Computed values

Crystal; Space group; Method; Result
Zr2Nb4In; P4/nmm; anisotropic Eliashberg theory in r²SCAN; anisotropic Eliashberg T_c (r2SCAN) 11.7 K
Mg6Ti3O5N4; P-3m1; r²SCAN, from the optical spectrum; plasma frequency ω_p of the free electrons 2.21 eV